[LDA on rescaled PBEsol geometries] titanium (Ti) in P63/mmc, #194, non-close-packed step running along [1-100] on the (0001) surface, unreconstructed, one layer high, from the vicinal (11-29) surface with terraces 6.5 Å wide, mean of two alternating steps (remark: the same calculation in r2SCAN+rVV10 missed its lab check): ledge formation energy per edge repeat unit = 543 meV, step energy per unit length = 109.4 meV/Å